When triclinic C21H13N3O2 (P-1) is calculated with r2SCAN+rVV10, the hole eff. mass (9° from [1−11]) is 5.7 m0, the hole effective mass at 26° from the a* axis is 9.3 m0 and the hole mass mh at 15° off the b-axis is 18 m0.